Simulation summary

gas-phase reaction e + TaClBr3 → TaClBr2 + Br⁺ + 2e | ωB97M-V//ωB97X-D3(BJ) (remark: not checked against measurements; a ground state's spin is unsure) | thermodynamic threshold energy at 0 K: 15.41 eV
electron ionization of gaseous Ru(C2H4)(CO)4 with neutral loss of Ru(C2H4)(CO)3 to leave CO⁺ and 2 free electrons | PBE0-D3(BJ)//ωB97X-D3(BJ) (remark: not checked against measurements) | thermodynamic threshold energy at 0 K: 15.47 eV
electron ionization of gaseous P(SH)2 with neutral loss of P(SH) to leave SH⁺ and 2 free electrons | r²SCAN-D4//ωB97X-D3(BJ) (remark: not checked against measurements; a ground state's spin is unsure) | thermodynamic threshold energy at 0 K: 13.12 eV
reaction AlH3(N(CH3)3)(g) + 1/2 [RhCl3]2(g) → RhAl(s) + N(CH3)3(g) + 3 HCl(g) | r²SCAN+rVV10//rev-vdW-DF2 (remark: this method missed its lab check, putting depositions too far uphill) | ΔE_rxn (electronic): -3.91 eV | Gibbs reaction energy at 200 °C, all gases at 1 bar each: -5.38 eV | Gibbs reaction energy at 300 °C, all gases at 1 bar each: -5.68 eV | Gibbs reaction energy at 400 °C, all gases at 1 bar each: -5.97 eV
gaseous Fe(CO)2(OH2), name: aquadicarbonyliron | ωB97M-V//ωB97X-D3(BJ) (remark: not checked against measurements; spin-contaminated) | adiabatic ionization energy: 5.75 eV
NiZrSi (space group Pnma, orthorhombic), r2SCAN-relaxed structure, b < a < c | r²SCAN + Boltzmann transport with a constant relaxation time (remark: this method missed its lab check on Hall coefficients for a constant mean free path) | ordinary Hall coefficient R0 at 295 K in a weak field parallel to a (negative for electron-like carriers): -99.3 ×10⁻¹⁰ m³/C | normal Hall coefficient at 295 K (low field along b, negative for n-type conduction): 20.4 ×10⁻¹⁰ m³/C | initial slope dρ_H/dB of the ordinary Hall resistivity at 295 K for B ∥ c (negative if electron-like): 65.9 ×10⁻¹⁰ m³/C | directional mean of the ordinary Hall coefficient for ωcτ ≪ 1 at 295 K (RH < 0 for electrons): -4.34 ×10⁻¹⁰ m³/C
amorphous SiO2 with 4.1 OH per nm², reaction [C2H2N3]* + Ru(EtCp)2 → EtCp* + [C2H2N3]Ru(EtCp) (Ru(EtCp)2 = bis(ethylcyclopentadienyl)ruthenium) at a full inhibitor layer of 1,2,4-triazole (bound by triazole + OH* → C2H2N3* + H2O; 3.4 per nm²), less one molecule per cell,, 1.45 nm² cell | rev-vdW-DF2//r²SCAN+rVV10 (remark: not checked against measurements; one patch of a glass that a learned potential made; the slab has a lower form) | overall reaction energy, separated reactants to separated products: 2.46 eV
clean InN(10-10), neutral Si atom on In's site, 1.61 nm² cell | HSE06-D3(BJ)//r²SCAN+rVV10 (remark: r2SCAN+rVV10 missed its lab check; its electronic state is in doubt) | E_seg (layer 6 → top layer), negative if favorable: -0.06 eV | ΔE_seg from layer 6 to layer 2, negative when the atom prefers layer 2: -0.96 eV | ΔE_seg from layer 6 to layer 3, negative when the atom prefers layer 3: 0.01 eV | energy of the atom in the fourth layer relative to the sixth layer: -0.19 eV
NH3/Ru(10-15), lateral cell area: 1.35 nm² | harmonic free energies on rev-vdW-DF2 (remark: rough, and ignores reactions) | equilibrium coverage at 200 °C and 10 Pa NH3: 0.7 per nm² | equilibrium coverage at 300 °C and 10 Pa NH3: 0.7 per nm² | equilibrium coverage at 400 °C and 10 Pa NH3: 0.0 per nm²
aqueous [SbF(OH)5]⁻, octahedral, singlet | ωB97M-V/SMD//B3LYP-D4 with no outer waters | partial charge on Sb from IAO population analysis: 2.43 e | F ligand charge (IAO): -0.68 e | average IAO charge per hydroxide ligand: -0.55 e | most positive H atomic charge (IAO): 0.397 e
α-aluminum(III) oxide, point defect Ru_Al, spin magnetic moments of 2 and 1 μB in charge states -3 and -4, respectively, metastable in charge state -3 | DD-r²SCAN (remark: one charge is never the lowest (negative U); an unsure charge correction) | configuration-coordinate difference ΔQ between the q = -3 and q = -4 equilibrium geometries: 9.47 amu^½ Å | max. atomic displacement, -3/-4: 1.19 Å
a-InGaZnO4 model prepared by cooling at 270 K/ps, O atom (bonded to 1 In and 2 Ga; 1.98 Å from the defect) at interstitial H (charge -1; as a hydroxyl; nearest metals In at 2.6 Å, In at 2.7 Å, Ga at 2.8 Å, In at 2.8 Å and In at 3.0 Å) | LAK on r²SCAN geometries (remark: such values missed their lab check; a learned potential made the glass; metals trap two of the electrons, and in HSE06 such forms are almost never as stable as charge +1; includes a lasting rearrangement of the glass; the sign means little, as η is near 1) | nuclear quadrupole coupling constant C_Q of ¹⁷O: -3.78 MHz
electron ionization of gaseous Os(OH)2 with neutral loss of Os(OH) to leave OH⁺ and 2 free electrons | CCSD(T)//ωB97X-D3(BJ) (remark: not checked against measurements; a ground state's spin is unsure) | thermodynamic threshold energy at 0 K: 17.22 eV
hydrolytic cleavage of the Si–Cl bond in SiCl2(OH)-Cl in liquid water, pure water, 3 explicit water molecules added, via the associative pathway | PBE0-D3(BJ)/SMD//B3LYP-D4 (remark: this method missed its lab check; the change with temperature is unreliable) | log10 k (Eyring, per bond, k in s⁻¹, 80 °C, pure water): 5.9 | log10 k (Eyring, per bond, k in s⁻¹, 160 °C, pure water): 5.8
Se vacancy in freestanding monolayer 2H-MoSe2 | HSE06 (remark: such values missed their lab check) | (1+/0) defect level above the top of the valence band: -0.25 eV | (1+/0) defect level below the bottom of the conduction band: 2.23 eV | Fermi-level position of the +1/0 charge-state transition, with the vacuum level as zero: -5.98 eV | (0/1-) defect level above the top of the valence band: 1.44 eV | (0/1-) defect level below the bottom of the conduction band: 0.54 eV | Fermi-level position of the 0/-1 charge-state transition, with the vacuum level as zero: -4.28 eV
(benzene)(1,3-cyclohexadiene)ruthenium adsorbed on TiN(111), with a full layer of O in the places of the next N, adsorbed without dissociation, 1.08/nm² | r²SCAN+rVV10 (remark: an idealized termination; a bond of the surface opens) | shortest Ru(adsorbate)-Ti(surface) bond length: 2.79 Å | shortest C(adsorbate)-Ti(surface) bond length: 2.69 Å | maximum change in Ru–C bond length upon adsorption: 0.117 Å | largest change in d(C–C) from the free to the adsorbed molecule: -0.017 Å